Calculated properties

Crystal, Space group, System, Functional, Mean radial displacement of the defect's first coordination shell (positive outward) [Å], max. displacement of host atoms [Å]
Hf3ZrC4, Pmmm, "neutral carbon vacancy (site 1 of 3), 32-atom host supercell", r2SCAN meta-GGA, 0.080, 0.088
Pb2ZrTiO6, Amm2, "neutral oxygen vacancy (next to 1 Ti and 1 Zr), 30-atom host supercell", DFT (PBE), 0.149, 0.315
Bi2Sb2Se3Te3, Cm, "neutral antimony vacancy (site 2 of 2), 30-atom host supercell", r2SCAN+D3(BJ), 0.018, 0.188
Al2GaP3, P3m1, "neutral antisite gallium on the phosphorus sublattice (next to 1 Al and 3 Ga), 24-atom host supercell", DFT (PBE), 0.101, 0.191
ThSbSe, P4/nmm, "neutral selenium vacancy, 24-atom host supercell", r2SCAN meta-GGA, 0.027, 0.070
ZnCo2S4, Fd-3m, "neutral cobalt vacancy, 28-atom host supercell", DFT (PBE), 0.071, 0.144
KRbSn2O3, R-3m, "neutral potassium vacancy, 28-atom host supercell", DFT-LDA, 0.178, 0.178
rhombohedral LaGaO3, R-3c, "neutral antisite gallium on the lanthanum sublattice, 30-atom host supercell", DFT (PBEsol), -0.443, 0.558
LiNbO3-type TiFeO3, -, "neutral iron vacancy, 40-atom host supercell", DFT (PBE), 0.134, 0.185
Bi4P2Te5Se, P3m1, "neutral bismuth vacancy (site 1 of 4), 36-atom host supercell", DFT (PBEsol), -0.031, 0.320
TiMo6, P-1, "neutral Mo vacancy (next to 8 Mo), 28-atom cell", r2SCAN meta-GGA, -0.022, 0.045
PtPd3Ge4, Pm, "neutral antisite germanium on the platinum sublattice, 32-atom host supercell", DFT (PBE), 0.052, 0.141
Sn2S3Se, P3m1, "neutral antisite sulfur on the tin sublattice (site 2 of 4), 36-atom host supercell", PBE+D3(BJ), -0.089, 0.139
Na2ZnTaO4, P-6m2, "neutral antisite sodium on the zinc sublattice, 32-atom host supercell", r2SCAN meta-GGA, 0.171, 0.171
Al5B2P7, Cm, "neutral Al vacancy (site 1 of 3), 28-atom cell", r2SCAN meta-GGA, -0.271, 0.521
Mn2Pt3Ni3, P4mm, "neutral antisite nickel on the manganese sublattice (next to 8 Ni and 4 Pt), 32-atom host supercell", DFT (PBEsol), -0.018, 0.025
YScN2, P-1, "neutral nitrogen vacancy (next to 3 Sc and 3 Y), 24-atom host supercell", DFT-LDA, 0.071, 0.111
Mg6CdZnO8, P4/mmm, "neutral magnesium vacancy (site 1 of 3), 32-atom host supercell", DFT (PBE), 0.161, 0.219
PdPtGe, P1, "neutral antisite platinum on the palladium sublattice (site 3 of 3), 27-atom host supercell", r2SCAN meta-GGA, -0.005, 0.046
Hf3ZrC2N2, Pm, "neutral zirconium vacancy, 32-atom host supercell", DFT (PBEsol), 0.078, 0.106
Cd2I3Cl, R-3m, "neutral Cd vacancy (next to 2 Cl and 4 I), 24-atom cell", r2SCAN+D3(BJ), -0.074, 0.559
NiAl7, P-1, "neutral antisite aluminum on the nickel sublattice, 32-atom host supercell", DFT (PBEsol), 0.074, 0.136
MgHgSeTe, R3m, "neutral magnesium vacancy, 28-atom host supercell", r2SCAN meta-GGA, -0.015, 0.352
Hf2SnSiO8, I-4m2, "neutral hafnium vacancy (4-fold site), 24-atom host supercell", DFT (PBE), 0.019, 0.249
HfSiO4, Cmmm, "neutral oxygen vacancy (next to 2 Si), 24-atom host supercell", DFT (PBEsol), 0.302, 0.351
AlB2-type VB2, P6/mmm, "neutral vanadium vacancy, 24-atom host supercell", r2SCAN meta-GGA, -0.030, 0.033
In2GaAs3, Cm, "neutral indium vacancy, 30-atom host supercell", r2SCAN meta-GGA, -0.223, 0.344
HfZrC2, R-3m, "neutral hafnium vacancy, 32-atom host supercell", DFT (PBEsol), 0.089, 0.091
O3-NaCoO2, R-3m, "neutral oxygen vacancy, 28-atom host supercell", DFT (PBEsol), -0.045, 0.057
SnSiGe2, Pmm2, "neutral Si-on-Ge antisite (next to 2 Ge and 2 Si), 32-atom cell", DFT (PBEsol), -0.046, 0.046
CdHgTe2, P1, "neutral mercury vacancy (2-fold site), 24-atom host supercell", DFT (PBE), 0.542, 1.031
NaLaOSe, R3m, "neutral sodium vacancy, 28-atom host supercell", DFT (PBE), 0.024, 0.105